Calculated properties

## amorphous indium-zinc oxide (2:1 In:Zn), In atom (bonded to 5 O; 3.59 Å from the defect) at interstitial H (charge -1; as H on metal; nearest metals In at 1.9 Å, In at 2.1 Å, In at 3.6 Å, In at 3.7 Å and In at 3.8 Å)
LAK on r2SCAN geometries results
remark: such values missed their lab check, which had only other elements; a learned potential made the glass; usually not the lowest form at this charge
C_Q (e²qQ/h) of ¹¹⁵In: 248 MHz

## amorphous In-Ga-Zn oxide (In:Ga:Zn = 4:1:1), In atom (bonded to 5 O; 3.20 Å from the defect) at interstitial H (charge -1; as H on metal; nearest metals Zn at 1.6 Å, In at 1.8 Å, In at 3.0 Å, Ga at 3.2 Å and In at 3.2 Å)
LAK on r2SCAN geometries results
remark: such values missed their lab check, which had only other elements; a learned potential made the glass; usually not the lowest form at this charge; the sign means little, as η is near 1
C_Q (e²qQ/h) of ¹¹⁵In: 253 MHz

## a-In–Ga–Zn–O with cation ratio In:Ga:Zn = 1:1:4, In atom (bonded to 6 O at 2.11 to 2.59 Å), non-defective cell, melt-quench realization 2
HSE06 on r2SCAN geometries results
remark: such values missed their lab check, which had only other elements; a learned potential made the glass
C_Q (e²qQ/h) of ¹¹⁵In: 247 MHz

## amorphous In-Zn oxide (In:Zn = 5:1), In atom (bonded to 5 O and 1 H; to 6 O without the defect; 2.28 Å from the defect) at an O vacancy holding two H (charge +2; as one H on metal and a hydroxyl; the missing O was bonded to 3 In; nearest metals In at 2.1 Å, In at 2.1 Å, In at 2.3 Å, In at 3.4 Å and In at 3.6 Å)
HSE06 on r2SCAN geometries results
remark: such values missed their lab check, which had only other elements; a learned potential made the glass; includes a lasting rearrangement of the glass; the sign means little, as η is near 1
C_Q (e²qQ/h) of ¹¹⁵In: 164 MHz

## amorphous indium-zinc oxide (1:3 In:Zn), In atom (bonded to 5 O and 1 H; to 6 O without the defect; 2.42 Å from the defect) at an O vacancy holding two H (charge +2; as one H on metal and a hydroxyl; the missing O was bonded to 1 In and 3 Zn; nearest metals Zn at 1.9 Å, Zn at 1.9 Å, In at 2.4 Å, Zn at 2.5 Å and Zn at 3.0 Å)
HSE06 on r2SCAN geometries results
remark: such values missed their lab check, which had only other elements; a learned potential made the glass; the sign means little, as η is near 1
C_Q (e²qQ/h) of ¹¹⁵In: -224 MHz

## a-In–Ga–Zn–O with cation ratio In:Ga:Zn = 3:1:2, In atom (bonded to 6 O; to 5 O without the defect; 2.64 Å from the defect) at interstitial H (charge +1; as a hydroxyl; nearest metals In at 2.6 Å, In at 2.6 Å, In at 2.7 Å, Ga at 2.8 Å and Ga at 2.9 Å)
LAK on r2SCAN geometries results
remark: such values missed their lab check, which had only other elements; a learned potential made the glass
C_Q (e²qQ/h) of ¹¹⁵In: 158 MHz

## amorphous In-Zn oxide (In:Zn = 1:2), In atom (bonded to 6 O at 2.18 to 2.38 Å), defect-free, quenched sample 1
HSE06 on r2SCAN geometries results
remark: such values missed their lab check, which had only other elements; a learned potential made the glass
C_Q (e²qQ/h) of ¹¹⁵In: 94 MHz

## a-In–Ga–Zn–O with cation ratio In:Ga:Zn = 3:1:1, In atom (bonded to 6 O; 3.88 Å from the defect) at an O vacancy (charge +2; the missing O was bonded to 2 In, 1 Ga and 1 Zn; nearest metals Zn at 2.1 Å, In at 2.4 Å, Ga at 2.5 Å, In at 2.7 Å and Zn at 3.3 Å)
HSE06 on r2SCAN geometries results
remark: such values missed their lab check, which had only other elements; a learned potential made the glass; includes a lasting rearrangement of the glass
C_Q (e²qQ/h) of ¹¹⁵In: 133 MHz

## glassy In2O3, In atom (bonded to 5 O; 3.94 Å from the defect) at interstitial H (charge -1; as a hydroxyl; nearest metals In at 2.6 Å, In at 2.7 Å, In at 2.7 Å, In at 3.2 Å and In at 3.2 Å)
DFT (r2SCAN) results
remark: such values missed their lab check, which had only other elements; a learned potential made the glass; it may ionize in a larger cell; metals trap two of the electrons, and in HSE06 such forms are almost never as stable as charge +1; includes a lasting rearrangement of the glass
C_Q (e²qQ/h) of ¹¹⁵In: 283 MHz
quadrupolar asymmetry parameter η_Q: 0.58

## a-In–Ga–Zn–O with cation ratio In:Ga:Zn = 1:3:2, In atom (bonded to 5 O at 2.09 to 2.18 Å), non-defective cell, melt-quench realization 4
r2SCAN with semicore states results
remark: such values missed their lab check, which had only other elements; a learned potential made the glass
C_Q (e²qQ/h) of ¹¹⁵In: -248 MHz

## a-In–Ga–Zn–O with cation ratio In:Ga:Zn = 2:2:1, In atom (bonded to 4 O at 2.02 to 2.12 Å), non-defective cell, melt-quench realization 3
DFT (r2SCAN) results
remark: such values missed their lab check, which had only other elements; a learned potential made the glass
C_Q (e²qQ/h) of ¹¹⁵In: 349 MHz
quadrupolar asymmetry parameter η_Q: 0.77

## a-In–Ga–Zn–O with cation ratio In:Ga:Zn = 2:1:3, In atom (bonded to 5 O at 2.09 to 2.18 Å) (the higher in coupling of 2 such), non-defective cell, melt-quench realization 2
DFT (r2SCAN) results
remark: such values missed their lab check, which had only other elements; a learned potential made the glass
C_Q (e²qQ/h) of ¹¹⁵In: 212 MHz
quadrupolar asymmetry parameter η_Q: 0.53

## a-In–Ga–Zn–O with cation ratio In:Ga:Zn = 10:1:1, In atom (bonded to 7 O at 2.17 to 2.44 Å), non-defective cell, melt-quench realization 3
DFT (r2SCAN) results
remark: such values missed their lab check, which had only other elements; a learned potential made the glass
C_Q (e²qQ/h) of ¹¹⁵In: -119 MHz
quadrupolar asymmetry parameter η_Q: 0.17

## reduced-density amorphous InGaZnO4 (ρ = 5.24 g cm⁻³), In atom (bonded to 4 O at 2.01 to 2.17 Å), non-defective cell, melt-quench realization 2
LAK on r2SCAN geometries results
remark: such values missed their lab check, which had only other elements; a learned potential made the glass
C_Q (e²qQ/h) of ¹¹⁵In: 266 MHz

## a-In–Ga–Zn–O with cation ratio In:Ga:Zn = 2:1:2, In atom (neighbours O at 2.03, 2.14, 2.15 and 2.63 Å; H at 1.75 Å; nearest metal In at 2.99 Å; 1.75 Å from the defect) at an O vacancy holding one H (charge +1; as H on metal; the missing O was bonded to 2 In and 2 Zn; nearest metals In at 2.1 Å, In at 2.3 Å, Zn at 2.5 Å, Zn at 3.1 Å and In at 3.7 Å)
LAK on r2SCAN geometries results
remark: such values missed their lab check, which had only other elements; a learned potential made the glass
C_Q (e²qQ/h) of ¹¹⁵In: -422 MHz
quadrupolar asymmetry parameter η_Q: 0.17

## a-In–Ga–Zn–O with cation ratio In:Ga:Zn = 1:1:2, In atom (bonded to 5 O at 2.06 to 2.29 Å), non-defective cell, melt-quench realization 2
DFT (r2SCAN) results
remark: such values missed their lab check, which had only other elements; a learned potential made the glass
C_Q (e²qQ/h) of ¹¹⁵In: -190 MHz
quadrupolar asymmetry parameter η_Q: 0.38

## amorphous indium-gallium oxide (3:1 In:Ga), In atom (bonded to 5 O and 1 H; to 6 O without the defect; 2.27 Å from the defect) at interstitial H (charge -1; as H on metal; nearest metals Ga at 1.5 Å, In at 2.3 Å, In at 2.5 Å, In at 3.3 Å and Ga at 3.4 Å)
DFT (r2SCAN) results
remark: such values missed their lab check, which had only other elements; a learned potential made the glass; usually not the lowest form at this charge; includes a lasting rearrangement of the glass
C_Q (e²qQ/h) of ¹¹⁵In: 272 MHz
quadrupolar asymmetry parameter η_Q: 0.53

## amorphous In-Ga oxide (In:Ga = 2:1), In atom (bonded to 5 O and 1 H; to 6 O without the defect; 2.17 Å from the defect) at an O vacancy holding two H (charge 0; as two H on metals; the missing O was bonded to 3 In and 1 Ga; nearest metals Ga at 1.9 Å, In at 2.2 Å, In at 2.3 Å, In at 2.5 Å and In at 3.4 Å)
LAK on r2SCAN geometries results
remark: such values missed their lab check, which had only other elements; a learned potential made the glass
C_Q (e²qQ/h) of ¹¹⁵In: -221 MHz

## a-In–Ga–Zn–O with cation ratio In:Ga:Zn = 4:2:3, In atom (bonded to 6 O; to 5 O without the defect; 2.51 Å from the defect) at interstitial H (charge +1; as a hydroxyl; nearest metals Ga at 2.4 Å, Zn at 2.5 Å, In at 2.5 Å, Zn at 2.7 Å and In at 2.7 Å)
LAK on r2SCAN geometries results
remark: such values missed their lab check, which had only other elements; a learned potential made the glass
C_Q (e²qQ/h) of ¹¹⁵In: -286 MHz

## amorphous indium-zinc oxide (1:1 In:Zn), In atom (bonded to 5 O at 2.03 to 2.28 Å), non-defective cell, melt-quench realization 1
DFT (r2SCAN) results
remark: such values missed their lab check, which had only other elements; a learned potential made the glass; the sign means little, as η is near 1
C_Q (e²qQ/h) of ¹¹⁵In: -248 MHz
quadrupolar asymmetry parameter η_Q: 0.98

## amorphous In-Ga-Zn oxide (In:Ga:Zn = 5:1:6), In atom (bonded to 5 O; to 4 O without the defect; 3.44 Å from the defect) at interstitial H (charge -1; as H on metal; nearest metals Zn at 1.7 Å, Zn at 1.7 Å, Ga at 2.8 Å, Zn at 3.0 Å and In at 3.1 Å)
HSE06 on r2SCAN geometries results
remark: such values missed their lab check, which had only other elements; a learned potential made the glass; usually not the lowest form at this charge
C_Q (e²qQ/h) of ¹¹⁵In: 278 MHz